Computed values

zinc-blende SiC(111) with 66.7% F and 33.3% Br coverage on the Si face by LDA (remark: counted from the hydrogen-terminated face) → additional surface stress -0.598 N/m